| crystal | symmetry | system | theory | result |
|---|---|---|---|---|
| TiSi2TaC4 | P3m1, trigonal | - | PBE | volume 12.2 Å3/atom |
| TiCoNiAl | P4mm, tetragonal | - | PBE | net magnetic moment μ 0.22 μ_B/atom |
| NbRu3O8 | Cmmm, orthorhombic | -1.5% uniaxial strain along [100] | revPBE | near-Fermi-level density of states (DOS, window half-width ≈ 0.4 eV) 0.605 states/eV per atom; E_strained − E_unstrained 1.577 meV/atom; σ (uniaxial, tension positive) -3.402 GPa |
| fluorite-type CoSi2 | Fm-3m | at 6 GPa | PET-OMat-S (machine-learned potential) | lowest ω_opt(Γ) (< 0 if imaginary) 333.4 cm-1 |
| Li2ScBiS4 | C2/m, monoclinic | - | PET-MAD-S 1.6+D3(BJ) (machine-learned potential) | volume 19.2 Å3/atom |
| Chevrel-phase NaMo6Se8 | - | +2.4% biaxial strain in the (0001) plane | PET-MAD-S 1.6 (machine-learned potential) | E_strained − E_unstrained 4.200 meV/atom; average in-plane normal stress (+ tensile, − compressive) 1.260 GPa |
| GeBi2Se2Te2 | - | two-dimensional crystal, -1% uniaxial strain in its plane, at right angles to a shortest lattice vector | PBE | E_strained − E_unstrained 0.522 meV/atom; uniaxial membrane stress (negative in compression) -0.706 N/m |
| indium(II) selenide | Pnnm, orthorhombic | started as P21/c | PBEsol | volume 25.3 Å3/atom |